First-principles data

Task: estimate the r2SCANh result for Ag24ReP23S24 (space group P1, no. 1).
Answer: formation energy -0.15 eV atom⁻¹

Q: What does DFT (r2SCAN) give for RbNb3O6(TeO3)2 (space group Pbcm, no. 57)?
A: The formation energy is -2.28 eV atom⁻¹.

Q: What does DFT (r2SCAN) give for CaAl2O4 (space group P2_1/c, no. 14)?
A: The formation energy is -3.32 eV atom⁻¹.
In experiments on it, the formation enthalpy is -2326.3 kJ/mol (298.15 K).

Task: estimate the DFT (r2SCAN) result for ZnHfO3 (space group R-3c, no. 167).
Answer: formation energy -2.86 eV atom⁻¹

Q: What does r2SCAN+rVV10 give for Zr5Sn3O (space group P6_3/mcm, no. 193)?
A: The formation energy is -1.19 eV atom⁻¹.

Task: estimate the r2SCAN+rVV10 result for La7In3 (space group Immm, no. 71).
Answer: formation energy -0.45 eV atom⁻¹

Task: estimate the DFT (r2SCAN) result for Bi2TeS2 (space group R3m, no. 160).
Answer: formation energy -0.36 eV atom⁻¹

Task: estimate the DFT (r2SCAN) result for CoAlSi (space group P2_1/m, no. 11).
Answer: formation energy -0.36 eV atom⁻¹

Task: estimate the DFT (r2SCAN) result for Ba3CoIr2O9 (space group P63/mmc).
Answer: formation energy -1.91 eV atom⁻¹

Task: estimate the DFT (r2SCAN) result for YFe5B2 (space group Immm, no. 71).
Answer: formation energy -0.22 eV atom⁻¹

Task: estimate the r2SCAN+rVV10 result for Rb6Na4Tl12Pb (space group Im-3, no. 204).
Answer: formation energy -0.20 eV atom⁻¹

Task: estimate the DFT (r2SCAN) result for Sc3RhZn2 (space group Cmmm, no. 65).
Answer: formation energy -0.62 eV atom⁻¹

Task: estimate the DFT (r2SCAN) result for Ni5O4(AsO4)2 (space group C2/m, no. 12).
Answer: formation energy -1.15 eV atom⁻¹

Task: estimate the DFT (r2SCAN) result for Gd3AlN (space group Pm-3m).
Answer: formation energy -0.95 eV atom⁻¹

Q: What does r2SCAN+rVV10 give for Zr8N8HI8 (space group Pmm2)?
A: The formation energy is -1.55 eV atom⁻¹.

Task: estimate the DFT (r2SCAN) result for spinel CuIn5S8.
Answer: formation energy -0.74 eV atom⁻¹

Q: What does DFT (r2SCAN) give for HfNiGa (space group P-62m, no. 189)?
A: The formation energy is -0.68 eV atom⁻¹.

Q: What does r2SCAN+rVV10 give for KBa2O (space group Cmme, no. 67)?
A: The formation energy is -1.39 eV atom⁻¹.

Q: What does DFT (r2SCAN) give for K4Sn3Se8 (space group Ccce, no. 68)?
A: The formation energy is -0.94 eV atom⁻¹.

Q: What does r2SCAN+U give for Bi7Cu16TaO32 (space group C2, no. 5)?
A: The formation energy is -1.08 eV atom⁻¹.

Q: What does r2SCANh give for Ca16HfGe15N32 (space group I-4, no. 82)?
A: The formation energy is -0.84 eV atom⁻¹.

Task: estimate the DFT (r2SCAN) result for α-ZrW2O8.
Answer: formation energy -2.66 eV atom⁻¹

Task: estimate the BEEF-vdW result for Zr2Co2Zn (space group Immm, no. 71).
Answer: formation energy -0.32 eV atom⁻¹

Q: What does DFT-PBEsol give for CaPdIn5 (space group P4/mmm)?
A: The formation energy is -0.41 eV atom⁻¹.